Computed values

compound & symmetry & case & theory & N(E) within ~0.4 eV of E$_{F}$ [states/eV per atom] \\
\hline
Ta$_{2}$TiC$_{3}$ & P$\bar{3}$m1 & - & HSE06 & 0.258 \\
Ni$_{2}$In$_{3}$ & P$\bar{3}$m1 & $\mathrm{Y_{In}}$ center (6-fold site), Y doping level: 16.7% & rev-vdW-DF2 & 0.413 \\
Y$_{5}$Ge$_{6}$ & Cmmm & $\mathrm{Ga_{Ge}}$ center (9-fold site), Ga doping level: 8.33% & PBEsol & 0.457 \\
HfCoAl5 & P4/mmm & neutral Al vacancy (11-fold site), 28-atom cell & r2SCAN & 0.328 \\